PBE gives a neutral N vacancy defect (site 6 of 8) in Ge3Si3N8 (Pm) (supercell size: 28 atoms) an average displacement of first-nearest-neighbor atoms away from the defect site of 0.138 Å and a maximum change in position of a host atom of 0.850 Å.